formula & symmetry & theory & formation energy [eV/atom] \\
\hline
IrIn$_3$ & No. 63 & DFT (r2SCAN) & -0.2 \\
Sm$_3$AlO$_6$ & No. 36 & r²SCAN+rVV10 & -3.7 \\
MoOsB4 & Pnma & DFT (r2SCAN) & -0.4 \\
K$_2$CdOsO$_6$ & No. 225 & DFT (r2SCAN) & -1.4 \\
Ni$_{16}$Ag$_3$Sn$_3$As$_7$ & No. 160 & DFT (r2SCAN) & -0.1 \\
Ti$_2$Mo$_2$MnAlSi$_2$ & No. 87 & DFT (r2SCAN) & -0.5 \\
Pb$_2$NbSe$_2$ & No. 160 & r²SCAN+rVV10 & -0.6 \\
In$_2$SnBi & No. 99 & r²SCAN+rVV10 & 0.1 \\
BeSiO$_3$ & No. 72 & DFT (r2SCAN) & -3.0 \\
Zr$_2$Ta$_4$InC$_4$Bi & No. 156 & DFT (r2SCAN) & -0.6 \\
Zn$_6$PdO$_8$ & No. 225 & hybrid DFT (HSE06) & -1.2 \\
Ti4WSi5As5 & P4/n & DFT (r2SCAN) & -0.6 \\
ScPd$_5$Si & No. 123 & DFT (r2SCAN) & -0.8 \\
K$_5$Na$_{24}$Cu & No. 121 & DFT (r2SCAN) & 0.0 \\
Li$_2$CaSiS$_4$ & No. 121 & r²SCAN+rVV10 & -1.5 \\
hexagonal GdInO$_3$ & - & DFT (r2SCAN) & -2.8 \\
O3-LiCrO$_2$ & - & DFT (r2SCAN) & -2.4 \\
ZrAl$_2$Ge & No. 139 & DFT (r2SCAN) & -0.4 \\
Na2CdSiS4 & I-42m & hybrid DFT (HSE06) & -1.0 \\
Lu15Co19Ni14 & R3m & DFT (r2SCAN) & -0.3 \\
BaGa$_2$Se$_4$ & No. 66 & DFT (r2SCAN) & -1.3 \\
La$_{47}$RuAl$_{16}$ & No. 139 & DFT-PBEsol & -0.2 \\
ScTa$_2$S$_4$ & No. 11 & DFT (r2SCAN) & -1.5 \\
PdGeSb & No. 14 & DFT (r2SCAN) & -0.3 \\